Computed values

At the r2SCAN+SOC level, Rb2LiBaCl5 in Cmc21, orthorhombic shows a spin-orbit-induced spin splitting in the valence band of 0.00 meV and a CB spin splitting of 0.00 meV.
According to r2SCAN+SOC, TlLuSe2 in R-3m, rhombohedral has a spin-orbit-induced spin splitting in the valence band of 0.00 meV, a valence-band linear Rashba/Dresselhaus spin-splitting coefficient of 0.00 eV Å, a CB spin splitting of 0.00 meV and a spin-splitting parameter α of the conduction band of 0.00 eV Å.
At the r2SCAN+SOC level, CeNI in P4/nmm shows a spin-orbit-induced spin splitting in the valence band of 0.00 meV, a valence-band linear Rashba/Dresselhaus spin-splitting coefficient of 0.00 eV Å, a CB spin splitting of 0.00 meV and a spin-splitting parameter α of the conduction band of 0.00 eV Å.
At the r2SCAN+SOC level, LaZn3As3 in Pnma shows a spin-orbit-induced spin splitting in the valence band of 0.00 meV, a valence-band linear Rashba/Dresselhaus spin-splitting coefficient of 0.00 eV Å, a CB spin splitting of 0.00 meV and a spin-splitting parameter α of the conduction band of 0.00 eV Å.